1. SrBeSbH (P3m1, no. 156), +3% [0001] uniaxial strain, lateral dimensions fixed: r2SCAN min. optical phonon freq. at Γ (imag. as negative) 113.4 1/cm
2. Ga2Al2PSb3 (Fmm2, no. 42): HSE06 harmonic average of the effective mass of holes over crystal directions 0.178 m_e
3. Ti4InC2As (P-6m2, no. 187): r2SCAN 300 K lattice-scattering resistivity in the basal plane 20.82 micro-ohm cm, ρ_c (phonon-limited, 300 K) 46.34 micro-ohm cm, electron-phonon mass enhancement parameter λ 0.354, 300 K electron mean free path 6.903 nm
4. Sc2HfIr2 intermetallic (P-3m1, no. 164): PBEsol incompressibility 145 GPa
5. Pb6Se5Te (C2/m, no. 12): LDA (remark: doubtful: it includes the strain energy of another functional's geometry) formation enthalpy -0.5 eV atom⁻¹
6. scandium indium oxide ScInO (R-3m, no. 166): HISS theoretical E_g 0.0 eV
7. ordered InAs0.25Sb0.75 (R3m, no. 160), using the In4PSb3 cell parameters: r2SCAN min. optical phonon freq. at Γ (imag. as negative) 28.91 1/cm
8. YIr2GeP (I4mm): r2SCAN 300 K lattice-scattering resistivity in the basal plane 38.46 micro-ohm cm, ρ_c (phonon-limited, 300 K) 15.16 micro-ohm cm, electron-phonon mass enhancement parameter λ 0.438, 300 K electron mean free path 7.699 nm
9. CoPtCu intermetallic (P4/nmm, no. 129): MACE-MPA-0 (machine-learned potential) atomic volume 13 Å^3/atom
10. LaPd4Zn intermetallic (Cmmm, no. 65), under biaxial strain of -1.5% in the (100) plane: HSE06 atomic volume 18 Å^3/atom
11. SrMg2Si2O7 (Imm2, no. 44): PBEsol CBM effective mass 0.40 m_e
12. Mo7Ag intermetallic (P4/mmm, no. 123): HISS DOS within ~0.2 eV of E_F 0.646 states/eV per atom